Relaxed structures from a DFT study of these cases:
- an O vacancy with 2 N in place of 2 O beside it near the interface of amorphous HfO2 on amorphous In2O3
- an O vacancy near the interface of amorphous HfO2 on amorphous In2O3

They can include metastable forms and reference structures, such as a clean host or a free molecule. Learned potentials proposed many of the starting structures, and made any amorphous part.

A periodic cell (Hf40In52N2O155, charge +4), relaxed in r2SCAN:
249
Lattice="11 0 0 0 11 0 0 0 26.2338" pbc="T T T"
O 10.856 9.546 0.092
O 10.992 4.593 0.348
Hf 5.271 5.533 0.255
O 5.841 9.521 0.272
Hf 7.746 8.273 0.436
O 9.532 7.291 0.452
In 9.812 0.314 0.583
O 1.067 0.851 0.566
O 7.726 0.886 0.642
O 3.716 6.647 0.695
In 1.632 5.837 0.928
O 2.739 3.775 0.974
O 2.83 9.681 1.272
In 5.737 0.399 1.368
In 0.771 2.945 1.362
O 3.759 1.322 1.559
In 4.445 8.41 1.658
O 9.903 2.048 1.827
O 8.633 9.529 1.821
In 7.933 2.919 2.002
O 6.545 7.568 2.04
O 5.487 4.769 2.06
In 10.588 8.499 2.093
O 1.333 7.418 2.377
In 2.144 0.22 2.521
O 6.076 2.117 2.566
In 4.153 3.147 2.656
O 0.913 4.861 2.87
O 8.161 4.712 3.156
O 5.592 10.175 3.177
O 0.178 10.316 3.195
O 1.356 2.035 3.265
In 6.426 5.988 3.508
In 7.423 9.04 3.49
O 4.201 7.5 3.591
In 10.059 5.461 3.672
In 10.28 1.423 3.845
O 9.634 7.551 3.808
O 8.236 1.911 4.001
In 2.306 6.526 3.973
O 3.406 4.541 4.177
In 6.296 0.938 4.461
O 2.662 10.554 4.5
O 4.291 1.999 4.566
In 1.481 3.667 4.645
O 10.349 3.47 4.705
O 6.934 7.547 4.889
In 4.149 9.043 4.998
O 7.746 10.379 5.032
In 0.79 9.699 5.185
In 8.225 3.575 5.365
O 6.294 4.931 5.361
O 2.18 8.102 5.521
O 1.163 5.627 5.608
O 10.675 0.551 5.696
O 9.117 5.497 5.749
In 4.673 3.685 5.782
In 8.818 7.521 5.894
In 3.143 0.936 6.055
O 6.646 2.362 6.098
O 5.053 10.69 6.107
O 1.783 2.641 6.442
O 10.229 8.944 6.504
In 8.949 10.715 6.627
O 4.546 7.908 6.884
In 10.682 4.877 7.033
In 5.946 6.264 6.982
In 2.538 6.731 7.199
O 4.094 5.158 7.258
O 4.162 2.314 7.44
O 9.592 3.037 7.408
O 1.857 10.908 7.429
In 0.304 1.588 7.541
O 7.3 7.821 7.603
In 5.971 1.331 7.729
In 5.78 9.393 7.732
O 7.398 10.779 8.07
O 1.473 5.016 8.204
O 10.054 6.518 8.23
O 10.084 0.08 8.388
In 2.884 3.578 8.527
O 7.178 5.066 8.465
In 0.149 9.158 8.536
O 1.577 7.693 8.782
O 4.737 10.871 8.911
In 8.29 6.855 9.224
In 8.562 3.345 9.277
In 2.653 0.28 9.414
O 1.462 2.132 9.353
O 6.577 2.356 9.439
In 0.572 6.012 9.813
O 9.444 8.76 9.781
O 5.029 6.548 9.905
O 10.216 4.349 9.978
In 5.835 4.444 9.959
In 8.713 10.731 10.037
O 1.153 10.112 10.18
O 3.962 3.77 10.318
N 3.7 6.628 10.447
O 9.262 1.724 10.62
In 5.611 0.874 10.709
O 6.754 10.082 10.822
O 3.721 7.993 11.004
In 0.302 2.878 11.086
O 3.641 0.732 11.238
N 7.567 7.035 11.203
In 5.842 8.195 11.204
O 7.443 4.112 11.272
O 1.41 4.776 11.468
In 1.808 8.691 11.469
O 0.308 7.234 11.564
In 9.341 8.027 11.874
In 3.38 5.138 12.047
O 9.031 10.057 12.3
In 8.324 2.523 12.402
O 6.606 1.292 12.481
O 1.133 1.765 12.751
O 10.161 3.609 12.836
In 7.609 5.545 12.834
In 3.202 1.86 12.887
In 0.085 5.5 13.096
O 4.317 3.584 13.155
O 5.557 8.922 13.183
O 1.262 9.623 13.197
In 7.077 10.386 13.151
O 9.3 6.557 13.385
O 3.278 6.521 13.736
In 10.455 10.583 13.751
O 9.385 1.415 13.949
O 5.84 5.885 13.934
O 7.381 3.59 14.132
O 1.471 4.136 14.249
O 3.845 0.665 14.448
Hf 0.258 2.56 14.549
Hf 4.923 7.63 14.664
Hf 5.427 4.02 14.825
O 0.531 6.443 14.943
In 2.341 10.209 14.85
O 9.476 9.212 15.038
O 7.174 0.127 15.121
O 0.697 0.483 15.237
Hf 2.34 5.647 15.393
Hf 8.089 2.094 15.527
O 9.738 3.405 15.634
O 6.603 7.995 15.633
O 4.099 9.457 15.843
O 3.635 3.994 15.863
O 5.972 2.339 15.975
O 1.492 8.565 15.963
Hf 5.126 0.406 16.077
Hf 10.549 7.795 16.085
O 9.166 6.054 16.261
O 3.784 6.938 16.283
O 1.078 2.487 16.545
O 9.321 0.849 16.593
O 6.125 5.089 16.561
Hf 8.39 10.091 16.674
Hf 7.367 6.803 16.969
Hf 9.43 4.423 17.327
O 1.823 5.197 17.336
Hf 0.369 0.667 17.44
O 3.841 1.112 17.377
O 8.79 8.188 17.389
Hf 2.93 8.443 17.373
O 10.489 9.813 17.413
O 6.371 10.388 17.385
O 8.001 2.96 17.467
Hf 2.646 3.296 17.538
O 1.946 10.299 17.912
O 0.198 7.258 18.03
Hf 6.378 3.904 18.114
O 4.498 3.304 18.546
O 7.853 5.316 18.498
O 6.538 7.605 18.638
O 10.746 4.38 18.771
O 4.174 9.313 18.811
O 1.717 1.726 18.921
O 8.348 10.201 18.916
O 10.246 1.51 19.018
Hf 10.093 8.692 19.125
Hf 3.233 0.303 19.187
O 2.784 7.168 19.159
Hf 1.134 5.94 19.285
Hf 6.317 9.594 19.256
O 2.268 4.096 19.565
O 5.221 0.232 19.82
Hf 0.368 2.938 20.081
O 5.997 4.64 20.133
O 8.893 7.413 20.058
Hf 8.951 0.618 20.359
Hf 7.061 6.552 20.356
Hf 4.108 3.66 20.509
O 10.546 10.162 20.473
O 7.272 1.946 20.595
O 0.38 7.674 20.626
Hf 3.573 8.291 20.609
O 5.467 7.887 20.837
O 2.451 10.077 20.796
O 3.604 1.73 20.928
O 0.356 5.09 21.13
O 7.116 10.255 21.123
O 9.704 2.509 21.276
O 8.518 5.205 21.252
Hf 5.76 0.876 21.634
Hf 7.475 3.625 21.795
O 1.227 2.638 21.938
O 3.296 4.864 21.88
Hf 9.852 6.646 21.879
Hf 0.81 9.348 21.977
O 5.435 2.926 22.216
O 7.745 7.571 22.164
O 2.577 7.907 22.282
O 9.13 0.249 22.36
O 4.306 10.943 22.719
Hf 2.63 1.196 22.754
O 6.346 5.19 22.788
O 9.958 8.612 22.768
O 0.807 0.325 22.866
Hf 1.306 4.566 22.942
Hf 7.998 9.608 22.916
Hf 10.282 1.775 23.124
O 0.416 6.442 23.371
O 8.187 2.942 23.496
Hf 4.458 4.526 23.547
O 6.793 0.338 23.555
O 6.132 8.83 23.703
O 3.05 2.865 23.792
Hf 6.76 6.873 23.812
O 10.823 3.609 23.927
O 8.962 6.285 24.038
O 1.11 9.037 24.052
Hf 2.626 7.338 24.24
O 2.583 5.288 24.347
O 4.743 6.453 24.295
Hf 5.017 10.291 24.563
O 2.922 0.466 24.793
Hf 10.419 7.874 24.834
O 9.437 1.155 24.903
O 8.46 8.936 24.871
O 3.544 8.963 25.03
Hf 7.449 1.779 25.055
In 9.437 4.602 25.232
O 5.014 3.888 25.411
O 5.434 1.146 25.541
In 3.543 2.267 25.843
O 6.88 6.563 25.842
O 1.243 7.337 25.76
Hf 1.827 10.05 25.785
O 7.891 3.535 26.159

A periodic cell (Hf40In52N2O155, charge +6), relaxed in HSE06:
249
Lattice="11 0 0 0 11 0 0 0 26.2338" pbc="T T T"
O 10.834 9.551 0.11
Hf 5.223 5.534 0.217
O 10.987 4.533 0.275
O 5.785 9.552 0.318
O 9.506 7.309 0.493
Hf 7.734 8.282 0.467
In 9.787 0.308 0.607
O 1.04 0.864 0.571
O 7.701 0.882 0.666
O 3.654 6.631 0.652
In 1.576 5.779 0.906
O 2.713 3.761 0.98
O 2.763 9.695 1.288
In 5.704 0.428 1.395
In 0.73 2.929 1.359
In 4.369 8.4 1.55
O 3.742 1.343 1.582
O 9.881 2.02 1.866
O 8.616 9.537 1.865
In 7.927 2.89 1.969
O 5.455 4.806 2.039
O 6.515 7.637 2.05
In 10.58 8.498 2.088
O 1.268 7.324 2.351
In 2.115 0.246 2.52
O 6.064 2.155 2.577
In 4.146 3.193 2.645
O 0.798 4.757 2.812
O 8.164 4.697 3.15
O 0.184 10.292 3.191
O 1.297 2.025 3.28
O 5.585 10.285 3.271
In 6.45 6.028 3.418
O 4.151 7.625 3.508
In 7.367 9.126 3.505
In 10.068 5.484 3.687
O 9.709 7.545 3.83
In 10.265 1.471 3.9
In 2.335 6.579 3.917
O 8.223 1.912 4.011
O 3.327 4.633 4.132
In 6.283 1.02 4.488
O 2.646 10.619 4.527
O 4.251 2.146 4.575
In 1.455 3.688 4.591
O 10.309 3.503 4.837
O 6.977 7.547 4.82
In 4.148 9.167 4.902
In 0.777 9.69 5.135
O 7.706 10.36 5.146
In 8.086 3.688 5.198
O 6.183 5.017 5.259
O 1.042 5.66 5.522
O 2.169 8.117 5.47
O 10.717 0.548 5.712
In 4.578 3.821 5.786
O 9.018 5.523 5.75
In 8.846 7.569 5.827
In 3.15 1.04 6.038
O 6.614 2.498 6.072
O 5.074 10.947 6.107
O 1.792 2.671 6.379
O 10.273 8.946 6.522
In 9.017 10.743 6.644
O 4.674 8.162 6.69
In 5.901 6.451 6.785
In 10.592 4.767 6.927
In 2.297 6.668 7.042
O 3.989 5.371 7.162
O 1.953 0.01 7.48
O 4.177 2.516 7.532
O 7.366 7.946 7.502
In 0.407 1.595 7.565
O 9.697 2.936 7.555
In 5.922 9.56 7.556
In 5.97 1.455 7.685
O 7.481 10.941 8.078
O 1.375 4.955 8.156
O 9.963 6.327 8.254
O 10.19 0.05 8.427
O 6.92 5.288 8.361
In 0.214 9.187 8.541
In 2.923 3.742 8.625
O 1.48 7.604 8.703
O 4.854 10.928 8.898
In 8.198 6.87 9.096
In 2.776 0.338 9.403
O 1.59 2.196 9.406
O 6.635 2.419 9.422
In 8.712 3.161 9.371
O 4.853 7.415 9.369
In 0.449 5.949 9.757
O 9.467 8.708 9.778
N 3.757 7.266 9.866
In 6 4.428 9.956
In 8.777 10.682 10.018
O 10.227 4.265 10.147
O 1.389 10.018 10.153
O 4.034 4.483 10.329
In 5.755 0.873 10.676
O 9.316 1.604 10.705
O 6.85 10.088 10.813
O 3.669 7.899 10.991
O 3.78 0.979 11.133
In 0.424 2.85 11.145
N 7.399 6.895 11.086
In 5.923 8.304 11.247
O 7.537 4.038 11.282
O 1.446 4.808 11.438
O 0.233 7.175 11.534
In 1.647 8.651 11.584
In 9.227 7.917 11.796
In 3.284 4.953 12.303
O 9.045 9.915 12.365
O 6.687 1.248 12.478
In 8.404 2.478 12.46
O 1.242 1.751 12.78
In 7.527 5.46 12.841
O 10.243 3.533 12.88
In 3.287 1.694 12.959
In 0.036 5.462 13.089
O 4.376 3.44 13.18
O 5.58 8.939 13.181
In 7.142 10.384 13.215
O 9.219 6.471 13.271
O 1.286 9.61 13.291
O 3.25 6.535 13.661
In 10.435 10.493 13.837
O 5.774 5.811 13.909
O 9.438 1.356 13.979
O 7.41 3.554 14.142
O 1.533 4.157 14.199
O 3.867 0.525 14.498
Hf 0.317 2.529 14.561
Hf 4.944 7.601 14.677
Hf 5.442 3.958 14.89
O 0.474 6.412 14.901
In 2.328 10.14 15.003
O 9.482 9.151 15.11
O 7.218 0.09 15.164
O 0.706 0.433 15.257
Hf 2.3 5.672 15.419
Hf 8.135 2.062 15.558
O 9.785 3.365 15.648
O 6.627 7.892 15.596
O 3.631 4.006 15.851
O 4.142 9.376 15.864
O 6.004 2.276 15.973
O 1.535 8.393 16.016
Hf 5.168 0.341 16.125
Hf 10.54 7.729 16.151
O 9.169 6.024 16.268
O 3.824 6.877 16.252
O 1.132 2.448 16.522
O 9.357 0.813 16.618
O 6.16 5.027 16.579
Hf 8.419 10.062 16.739
Hf 7.373 6.76 17.006
Hf 9.452 4.394 17.339
O 1.808 5.18 17.32
O 3.9 1.09 17.398
O 8.784 8.153 17.423
Hf 2.998 8.375 17.409
O 6.394 10.306 17.406
Hf 0.389 0.632 17.456
O 8.029 2.93 17.473
Hf 2.666 3.281 17.54
O 10.526 9.764 17.462
O 2.025 10.269 17.813
O 0.129 7.173 18.084
Hf 6.413 3.867 18.159
O 4.513 3.312 18.539
O 7.88 5.277 18.507
O 6.526 7.548 18.66
O 10.77 4.319 18.77
O 4.19 9.271 18.842
O 1.737 1.679 18.901
O 8.358 10.164 18.947
O 10.272 1.454 19.034
Hf 3.256 0.257 19.186
O 2.772 7.142 19.173
Hf 10.079 8.654 19.174
Hf 1.12 5.9 19.316
Hf 6.325 9.541 19.306
O 2.273 4.061 19.546
O 5.237 0.196 19.824
Hf 0.384 2.884 20.085
O 6.008 4.611 20.144
O 8.861 7.399 20.098
Hf 8.959 0.593 20.393
Hf 7.05 6.53 20.406
Hf 4.105 3.631 20.509
O 10.54 10.13 20.508
O 7.274 1.935 20.617
Hf 3.56 8.261 20.642
O 0.365 7.644 20.654
O 5.473 7.907 20.847
O 2.439 10.025 20.768
O 3.615 1.695 20.916
O 0.352 5.056 21.125
O 7.121 10.247 21.145
O 9.736 2.44 21.283
O 8.506 5.185 21.282
Hf 5.759 0.854 21.64
Hf 7.443 3.617 21.819
O 1.256 2.62 21.93
O 3.296 4.848 21.858
Hf 9.838 6.628 21.913
Hf 0.798 9.324 22.006
O 5.418 2.914 22.217
O 7.731 7.559 22.199
O 2.569 7.906 22.317
O 9.125 0.217 22.391
O 4.296 10.936 22.73
Hf 2.637 1.201 22.764
O 6.324 5.199 22.779
O 9.948 8.588 22.795
O 0.823 0.307 22.882
Hf 1.298 4.547 22.934
Hf 7.983 9.59 22.948
Hf 10.28 1.734 23.145
O 0.39 6.414 23.367
O 8.172 2.922 23.506
Hf 4.439 4.52 23.539
O 6.772 0.322 23.57
O 6.12 8.818 23.747
O 3.04 2.868 23.801
Hf 6.753 6.864 23.846
O 10.81 3.581 23.891
O 8.944 6.264 24.074
O 1.091 9.017 24.084
O 2.581 5.289 24.317
O 4.745 6.429 24.327
Hf 2.601 7.335 24.281
Hf 4.998 10.295 24.579
O 2.92 0.478 24.806
O 9.423 1.14 24.926
Hf 10.395 7.856 24.858
O 8.445 8.921 24.892
Hf 7.436 1.759 25.065
O 3.516 8.969 25.073
In 9.425 4.546 25.192
O 5.001 3.875 25.4
O 5.422 1.142 25.558
O 1.193 7.285 25.761
Hf 1.794 10.081 25.788
In 3.537 2.272 25.852
O 6.85 6.578 25.88
O 7.89 3.514 26.154

A periodic cell (Hf40In52N2O155, charge +5, net moment 1 μB), relaxed in HSE06:
249
Lattice="11 0 0 0 11 0 0 0 26.2338" pbc="T T T"
O 10.848 9.552 0.109
Hf 5.239 5.542 0.238
O -0.001 4.563 0.333
O 5.809 9.529 0.301
O 9.52 7.303 0.473
Hf 7.738 8.279 0.457
In 9.823 0.321 0.584
O 1.064 0.859 0.576
O 7.735 0.869 0.651
O 3.685 6.642 0.703
In 1.609 5.819 0.92
O 2.737 3.765 0.976
O 2.805 9.695 1.279
In 5.733 0.416 1.375
In 0.773 2.938 1.368
O 3.763 1.338 1.573
In 4.404 8.408 1.627
O 9.913 2.031 1.845
O 8.619 9.501 1.868
In 7.95 2.887 1.983
O 5.485 4.788 2.05
O 6.519 7.592 2.055
In 10.581 8.492 2.096
O 1.304 7.375 2.365
In 2.142 0.233 2.52
O 6.089 2.136 2.567
In 4.168 3.17 2.648
O 0.894 4.82 2.857
O 8.194 4.68 3.151
O 0.184 10.301 3.195
O 5.602 10.253 3.203
O 1.34 2.029 3.276
In 6.496 5.976 3.449
In 7.359 9.081 3.498
O 4.149 7.597 3.576
In 10.084 5.443 3.674
O 9.717 7.506 3.828
In 10.29 1.438 3.866
O 8.249 1.903 4.005
In 2.312 6.547 3.951
O 3.388 4.573 4.158
In 6.3 0.968 4.463
O 2.641 10.59 4.517
O 4.288 2.058 4.571
In 1.491 3.672 4.627
O 10.355 3.479 4.756
O 6.983 7.519 4.849
In 4.104 9.093 5.002
O 7.727 10.364 5.076
In 0.779 9.698 5.157
In 8.196 3.601 5.299
O 6.272 4.95 5.302
O 2.165 8.113 5.518
O 1.159 5.633 5.59
O 10.687 0.541 5.7
In 4.653 3.741 5.772
O 9.091 5.49 5.76
In 8.86 7.525 5.837
In 3.149 0.987 6.044
O 6.646 2.404 6.08
O 5.047 10.761 6.088
O 1.783 2.656 6.43
O 10.256 8.932 6.509
In 8.98 10.704 6.626
O 4.594 7.985 6.84
In 5.96 6.338 6.856
In 10.67 4.841 6.994
In 2.48 6.704 7.136
O 4.09 5.244 7.218
O 1.911 10.965 7.445
In 0.335 1.579 7.548
O 4.176 2.389 7.451
O 9.641 3.016 7.47
O 7.323 7.861 7.55
In 5.839 9.459 7.647
In 5.976 1.373 7.699
O 7.429 10.841 8.047
O 1.445 4.997 8.195
O 10.041 6.459 8.239
O 10.134 0.047 8.384
O 7.093 5.142 8.436
In 2.869 3.598 8.53
In 0.188 9.137 8.537
O 1.591 7.636 8.772
O 4.791 10.892 8.89
In 8.266 6.868 9.16
In 8.592 3.316 9.293
In 2.705 0.293 9.4
O 1.491 2.142 9.369
O 6.582 2.389 9.413
In 0.515 5.988 9.793
O 9.47 8.753 9.77
In 5.855 4.433 9.921
O 10.195 4.331 10.044
O 4.89 6.667 10
In 8.761 10.725 10.015
O 1.244 10.074 10.146
O 3.945 3.978 10.307
O 9.26 1.701 10.627
N 3.749 6.796 10.627
In 5.675 0.883 10.682
O 6.815 10.117 10.786
In 0.321 2.87 11.097
N 7.529 7.016 11.133
O 3.707 8.068 11.11
O 3.705 0.823 11.179
In 5.915 8.295 11.208
O 7.431 4.096 11.255
O 1.381 4.794 11.455
O 0.283 7.227 11.546
In 1.723 8.706 11.531
In 9.306 7.992 11.833
In 3.295 5.037 12.124
O 9.041 10.001 12.327
In 8.339 2.525 12.408
O 6.643 1.275 12.464
O 1.18 1.789 12.748
O 10.176 3.577 12.839
In 7.56 5.536 12.791
In 3.233 1.786 12.905
In 0.043 5.483 13.104
O 4.321 3.528 13.15
O 5.62 8.932 13.178
O 1.259 9.653 13.239
In 7.125 10.408 13.184
O 9.255 6.518 13.314
O 3.275 6.475 13.685
In 10.429 10.549 13.803
O 9.391 1.395 13.947
O 5.821 5.863 13.901
O 7.379 3.575 14.118
O 1.461 4.154 14.229
O 3.842 0.62 14.464
Hf 0.266 2.55 14.543
Hf 4.934 7.617 14.648
Hf 5.428 4.004 14.831
O 0.511 6.458 14.914
In 2.324 10.203 14.915
O 7.187 0.122 15.142
O 9.466 9.195 15.074
O 0.689 0.476 15.239
Hf 2.318 5.652 15.391
Hf 8.097 2.093 15.527
O 9.745 3.397 15.63
O 6.588 7.944 15.622
O 3.627 4.004 15.847
O 4.108 9.437 15.835
O 5.975 2.323 15.957
O 1.496 8.527 15.985
Hf 5.138 0.386 16.092
Hf 10.543 7.78 16.116
O 3.778 6.932 16.236
O 9.171 6.05 16.268
O 1.091 2.478 16.528
O 9.332 0.848 16.597
O 6.135 5.072 16.551
Hf 8.4 10.097 16.71
Hf 7.371 6.791 16.983
Hf 9.433 4.413 17.326
O 1.815 5.193 17.322
Hf 0.371 0.665 17.443
O 3.868 1.109 17.385
O 8.781 8.185 17.399
Hf 2.954 8.434 17.372
O 10.495 9.805 17.44
O 6.377 10.364 17.394
O 7.999 2.958 17.457
Hf 2.648 3.294 17.531
O 1.978 10.302 17.866
Hf 6.38 3.9 18.116
O 0.159 7.229 18.05
O 4.497 3.318 18.538
O 7.855 5.303 18.491
O 6.534 7.585 18.645
O 10.752 4.356 18.763
O 4.175 9.303 18.817
O 1.724 1.717 18.904
O 8.346 10.191 18.932
O 10.258 1.49 19.026
O 2.767 7.173 19.149
Hf 10.078 8.679 19.145
Hf 3.239 0.29 19.184
Hf 1.124 5.925 19.285
Hf 6.315 9.575 19.275
O 2.266 4.087 19.551
O 5.222 0.214 19.831
Hf 0.375 2.92 20.079
O 5.998 4.63 20.131
O 8.871 7.41 20.077
Hf 8.955 0.61 20.378
Hf 7.052 6.547 20.374
Hf 4.103 3.648 20.505
O 10.537 10.148 20.488
O 7.274 1.939 20.617
O 0.361 7.664 20.635
Hf 3.56 8.284 20.611
O 5.464 7.905 20.829
O 2.441 10.054 20.777
O 3.6 1.717 20.922
O 0.352 5.077 21.119
O 7.117 10.253 21.135
O 9.723 2.473 21.274
O 8.502 5.2 21.265
Hf 5.763 0.864 21.639
Hf 7.448 3.626 21.807
O 1.236 2.635 21.939
O 3.294 4.854 21.869
Hf 9.841 6.642 21.889
Hf 0.799 9.342 21.987
O 5.421 2.923 22.209
O 7.734 7.561 22.184
O 2.567 7.915 22.288
O 9.13 0.233 22.376
O 4.303 10.951 22.734
Hf 2.636 1.206 22.762
O 6.33 5.191 22.793
O 9.949 8.599 22.782
O 0.82 0.321 22.871
Hf 1.298 4.564 22.929
Hf 7.989 9.597 22.931
Hf 10.282 1.761 23.126
O 0.4 6.434 23.361
O 8.176 2.916 23.49
Hf 4.443 4.524 23.547
O 6.784 0.321 23.567
O 6.128 8.819 23.73
O 3.05 2.868 23.805
Hf 6.761 6.864 23.836
O 10.814 3.603 23.911
O 8.956 6.269 24.067
O 1.095 9.029 24.068
Hf 2.603 7.344 24.247
O 2.58 5.297 24.318
O 4.746 6.438 24.328
Hf 5.012 10.289 24.574
O 2.925 0.477 24.808
Hf 10.404 7.867 24.846
O 9.444 1.149 24.911
O 8.451 8.924 24.884
O 3.524 8.968 25.042
Hf 7.459 1.762 25.058
In 9.449 4.578 25.225
O 5.008 3.886 25.41
O 5.441 1.141 25.553
O 1.217 7.308 25.754
Hf 1.816 10.067 25.787
In 3.555 2.269 25.85
O 6.865 6.571 25.87
O 7.919 3.51 26.156

A periodic cell (Hf40In52N2O155, charge +4), relaxed in HSE06:
249
Lattice="11 0 0 0 11 0 0 0 26.2338" pbc="T T T"
O 10.849 9.551 0.109
O 0.005 4.567 0.336
Hf 5.246 5.551 0.256
O 5.814 9.528 0.29
O 9.522 7.303 0.469
Hf 7.736 8.276 0.457
In 9.829 0.324 0.581
O 1.064 0.859 0.576
O 7.741 0.853 0.638
O 3.691 6.652 0.706
In 1.615 5.828 0.931
O 2.738 3.767 0.977
O 2.813 9.699 1.277
In 5.739 0.418 1.366
In 0.776 2.943 1.375
O 3.763 1.338 1.569
In 4.41 8.414 1.651
O 9.91 2.035 1.84
O 8.62 9.492 1.867
In 7.954 2.913 2.001
O 6.507 7.583 2.046
O 5.484 4.794 2.065
In 10.581 8.49 2.107
O 1.318 7.391 2.368
In 2.142 0.232 2.526
O 6.093 2.139 2.549
In 4.168 3.166 2.65
O 0.906 4.837 2.862
O 8.197 4.71 3.132
O 0.181 10.306 3.197
O 5.601 10.251 3.176
O 1.344 2.033 3.271
In 6.5 5.977 3.478
In 7.355 9.089 3.495
O 4.143 7.59 3.592
In 10.082 5.439 3.685
O 9.733 7.506 3.837
In 10.283 1.437 3.86
O 8.245 1.934 4.008
In 2.297 6.547 3.972
O 3.394 4.559 4.162
In 6.299 0.974 4.457
O 2.633 10.585 4.517
O 4.302 2.04 4.562
In 1.488 3.674 4.638
O 10.358 3.471 4.722
O 6.993 7.54 4.838
In 4.087 9.075 5.027
O 7.731 10.402 5.043
In 0.768 9.704 5.174
O 6.292 4.959 5.343
In 8.239 3.576 5.38
O 2.152 8.114 5.53
O 1.17 5.626 5.603
O 10.665 0.546 5.697
In 4.669 3.729 5.764
O 9.118 5.488 5.762
In 8.846 7.516 5.85
In 3.147 0.975 6.048
O 6.65 2.385 6.09
O 5.034 10.717 6.089
O 1.772 2.643 6.425
O 10.223 8.943 6.504
In 8.952 10.705 6.626
O 4.567 7.947 6.867
In 10.686 4.875 7.037
In 5.946 6.294 6.952
O 4.09 5.207 7.226
In 2.52 6.726 7.184
O 4.17 2.367 7.416
O 9.606 3.044 7.427
O 1.885 10.956 7.437
In 0.316 1.585 7.542
O 7.302 7.839 7.566
In 5.969 1.371 7.719
In 5.797 9.434 7.688
O 7.398 10.812 8.048
O 1.472 5.007 8.204
O 10.045 6.479 8.26
O 10.096 0.074 8.378
In 2.887 3.589 8.53
O 7.152 5.097 8.456
In 0.158 9.165 8.543
O 1.55 7.675 8.743
O 4.757 10.902 8.884
In 8.273 6.876 9.19
In 8.572 3.345 9.29
In 2.676 0.296 9.409
O 1.476 2.139 9.353
O 6.584 2.375 9.426
In 0.569 6.004 9.811
O 9.449 8.777 9.765
O 10.23 4.323 9.992
In 5.84 4.477 9.951
O 5 6.565 9.966
In 8.713 10.731 10.022
O 1.214 10.088 10.158
O 3.972 3.811 10.295
N 3.691 6.648 10.516
O 9.245 1.709 10.617
In 5.646 0.873 10.687
O 6.761 10.076 10.798
In 0.324 2.885 11.093
O 3.715 7.983 11.08
O 3.682 0.774 11.208
N 7.57 7.041 11.167
In 5.849 8.199 11.205
O 7.44 4.108 11.263
O 1.4 4.789 11.483
O 0.306 7.244 11.542
In 1.801 8.69 11.486
In 9.339 8.011 11.841
In 3.368 5.133 12.046
O 9.03 10.019 12.318
In 8.332 2.521 12.397
O 6.636 1.271 12.458
O 1.174 1.797 12.746
O 10.169 3.589 12.833
In 7.596 5.554 12.792
In 3.231 1.841 12.881
O 4.306 3.583 13.148
In 0.073 5.487 13.104
O 5.602 8.909 13.185
O 1.259 9.64 13.197
In 7.092 10.383 13.15
O 9.294 6.531 13.335
O 3.296 6.49 13.748
In 10.436 10.555 13.775
O 9.389 1.4 13.942
O 5.856 5.877 13.916
O 7.377 3.57 14.118
O 1.442 4.148 14.268
O 3.836 0.654 14.448
Hf 0.257 2.549 14.539
Hf 4.93 7.618 14.656
Hf 5.431 4.018 14.812
O 0.532 6.465 14.927
In 2.331 10.209 14.855
O 7.177 0.116 15.122
O 9.474 9.201 15.06
O 0.689 0.473 15.229
Hf 2.335 5.646 15.391
Hf 8.087 2.086 15.516
O 9.736 3.39 15.634
O 6.59 7.97 15.644
O 4.094 9.455 15.826
O 3.638 3.999 15.858
O 5.969 2.329 15.953
O 1.49 8.567 15.974
Hf 5.129 0.397 16.073
Hf 10.552 7.789 16.102
O 9.173 6.047 16.271
O 3.779 6.944 16.276
O 1.087 2.472 16.534
O 6.133 5.08 16.55
O 9.321 0.843 16.593
Hf 8.393 10.09 16.688
Hf 7.372 6.794 16.976
Hf 9.427 4.407 17.323
O 1.823 5.189 17.335
Hf 0.369 0.662 17.435
O 3.859 1.105 17.382
O 8.787 8.185 17.394
Hf 2.941 8.45 17.364
O 10.488 9.807 17.431
O 6.373 10.382 17.388
O 7.989 2.956 17.456
Hf 2.648 3.29 17.528
O 1.957 10.305 17.899
O 0.177 7.243 18.042
Hf 6.372 3.903 18.107
O 4.496 3.308 18.546
O 7.848 5.303 18.493
O 6.542 7.596 18.643
O 10.748 4.359 18.762
O 4.173 9.309 18.815
O 1.723 1.723 18.91
O 8.344 10.192 18.926
O 10.257 1.492 19.021
Hf 10.081 8.682 19.134
Hf 3.235 0.296 19.184
O 2.765 7.179 19.154
Hf 1.131 5.925 19.274
Hf 6.314 9.585 19.26
O 2.267 4.088 19.559
O 5.22 0.218 19.833
Hf 0.376 2.924 20.075
O 5.995 4.632 20.133
O 8.88 7.407 20.071
Hf 8.957 0.61 20.369
Hf 7.055 6.548 20.363
Hf 4.104 3.649 20.509
O 10.536 10.15 20.483
O 7.275 1.937 20.619
O 0.362 7.67 20.634
Hf 3.562 8.288 20.607
O 5.461 7.89 20.828
O 2.445 10.061 20.788
O 3.599 1.72 20.928
O 0.354 5.082 21.118
O 7.116 10.25 21.13
O 9.723 2.476 21.269
O 8.502 5.2 21.264
Hf 5.765 0.863 21.64
Hf 7.449 3.626 21.806
O 1.233 2.638 21.941
O 3.297 4.854 21.875
Hf 9.844 6.645 21.882
Hf 0.8 9.343 21.983
O 5.424 2.922 22.211
O 7.736 7.559 22.179
O 2.568 7.915 22.286
O 9.131 0.234 22.37
O 4.306 10.954 22.737
Hf 2.637 1.205 22.764
O 6.335 5.184 22.806
O 9.949 8.601 22.78
O 0.819 0.323 22.869
Hf 1.299 4.568 22.927
Hf 7.99 9.598 22.925
Hf 10.283 1.766 23.12
O 0.404 6.438 23.359
O 8.181 2.912 23.486
O 6.79 0.319 23.567
Hf 4.445 4.527 23.555
O 6.127 8.82 23.72
O 3.055 2.868 23.807
Hf 6.762 6.865 23.833
O 10.815 3.607 23.91
O 8.96 6.269 24.065
O 1.095 9.031 24.066
Hf 2.605 7.345 24.244
O 2.58 5.298 24.319
O 4.745 6.444 24.323
Hf 5.016 10.286 24.576
O 2.923 0.479 24.809
Hf 10.404 7.868 24.845
O 9.452 1.149 24.905
O 8.448 8.918 24.88
O 3.524 8.972 25.035
Hf 7.466 1.761 25.059
In 9.454 4.582 25.23
O 5.006 3.898 25.422
O 5.443 1.146 25.547
O 1.22 7.309 25.753
Hf 1.817 10.066 25.789
In 3.555 2.271 25.852
O 6.87 6.566 25.863
O 7.926 3.506 26.158
